Calculated properties

- (0001)-oriented Cu3Be8Zn surface [No. 160], slab: large: r²SCAN energy of chlorine adsorption with the regularized-restored SCAN (r²SCAN) functional -1.92 eV, ΔE_OH* (r2SCAN) -2.22 eV, atomic chlorine adsorption energy minus OH adsorption energy from the r²SCAN meta-GGA 0.30 eV